With DFT-r2SCAN, we obtain for Ba2PbSnO6 (space group P4/mmm) a N(E) within ~0.2 eV of E$_{F}$ of 0.193 states/eV per atom.
With PW91, we obtain for Cr2Nb4C3 (space group P-3m1) (on the lattice of Ta2Nb4C3) a maximum local spin moment of 0.000 μ_B.
With PBE+D3(BJ), we obtain for ordered AlTe$_{0.25}$Se$_{0.25}$S$_{0.5}$ (space group P3m1) a density ρ of 3.240 g/cm³, an average nearest-neighbor distance ⟨d$_{NN}$⟩ of 2.439 Å, an a-axis lattice constant of 3.726 Å, a lattice constant c of 16.14 Å and a ⟨d⟩ from the Al site to its 4 NNs of 2.473 Å.
Calculations on Sr$_{2}$TiRuO$_{6}$ (space group I4/m) (under biaxial strain of -1.6% in the (001) plane) with AM05 yield a N(E) within ~0.2 eV of E$_{F}$ of 0.339 states/eV per atom, a spin polarisation near the Fermi level of -29.35 % and a maximum local spin moment of 1.269 μ_B.